Simulation summary

* FePbGeTaO6 [F-43m]: r2SCAN net magnetic moment 0.50 μB per atom
* MnNbAs2 [P-3m1, No. 164]: PBEsol net magnetic moment 0.73 μB per atom
* Mn3Sn [P63/mmc], (0001) surface, 8.5 Å film: RPBE net magnetic moment 1.70 μB per atom
* (110)-oriented RuCoPtNi surface [P4mm, No. 99], 3.7 Å film: PBEsol (remark: doubtful) net magnetic moment 0.39 μB per atom
* bcc Co: PBEsol net magnetic moment 1.71 μB per atom [observed: saturation moment per atom 1.41 μB (bcc)]
* CoFe, film, in (110) orientation,, about 10 Å thick, with Ag for the outermost Fe: r2SCAN net magnetic moment 1.78 μB per atom
* GaCo, film, in (110) orientation,, about 12 Å thick, with Hf for the outermost Ga: PBE net magnetic moment 0.01 μB per atom
* CoNiIn2 [P4/mmm, No. 123]: PBEsol net magnetic moment 0.18 μB per atom
* (010)-oriented VMo2GeSi5 surface [Cm, No. 8], 9.0 Å film: LDA net magnetic moment 0.02 μB per atom
* (100)-oriented Co3Cu surface [I4/mmm, No. 139], 5.2 Å film: revPBE net magnetic moment 1.33 μB per atom
* MnVO4 [Cmmm]: PBEsol net magnetic moment 0.55 μB per atom
* NiPt [C2/m], (100) surface, 17.4 Å film: PBE net magnetic moment 0.56 μB per atom
* (100)-oriented RuCo5 surface [C2/m, No. 12], 18.3 Å film: r2SCAN net magnetic moment 1.65 μB per atom
* (11-20)-oriented NiAs-type CrTe surface, 4.0 Å film: r2SCAN net magnetic moment 2.00 μB per atom
* (110)-oriented Al2MnCu surface [P4/mmm, No. 123], 4.0 Å film: PBEsol net magnetic moment 0.78 μB per atom
* ScSe, film, in (001) orientation,, about 8 Å thick, with Mn for the outermost Sc: PBE net magnetic moment 1.51 μB per atom
* (100)-oriented Co3Ag surface [Pmmn, No. 59], 4.1 Å film: PBE net magnetic moment 1.35 μB per atom
* CoAuInBi [Pmn21], (010) surface, 21.3 Å film: PBEsol net magnetic moment 0.03 μB per atom
* ordered TiCl1.5Br1.5 [R3, No. 146]: optB88-vdW net magnetic moment 0.25 μB per atom
* Co2AgCu [Cm, No. 8]: vdW-DF-cx net magnetic moment 0.78 μB per atom
* LuFe2B2C [Fmmm, No. 69]: PBE net magnetic moment 0.51 μB per atom
* Ni [Fm-3m], (001) surface, 10.6 Å film: r2SCAN (remark: doubtful) net magnetic moment 0.77 μB per atom
* (001)-oriented PtNi3 surface [C2/m, No. 12], 8.5 Å film: r2SCAN net magnetic moment 0.75 μB per atom
* RuCo2, film, in (100) orientation,, about 9 Å thick ({10-12} on the underlying hexagonal axes): PBEsol net magnetic moment 0.94 μB per atom
* MoFe2B4 [Immm], (001) surface, 18.8 Å film: PBEsol net magnetic moment 0.28 μB per atom
* Cs2NaCoF6 [R-3m, No. 166]: r2SCAN net magnetic moment 0.40 μB per atom
* Sr2ZrRuO6 [C2/m]: PBE net magnetic moment 0.20 μB per atom
* VAu4 [I4/m], (110) surface, 9.1 Å film: PBEsol net magnetic moment 0.45 μB per atom
* YTi2Si2 [P-3m1, No. 164]: PBE net magnetic moment 0.32 μB per atom
* (110)-oriented Mn2CdSi surface [P4/mmm, No. 123], 5.8 Å film: PBEsol net magnetic moment 1.33 μB per atom
* frohbergite (FeTe2), (001) surface plane, 3.8 Å film: optB88-vdW net magnetic moment 0.54 μB per atom
* (111)-oriented K2MoCl6 surface [Fm-3m, No. 225], 22.5 Å film: revPBE net magnetic moment 0.22 μB per atom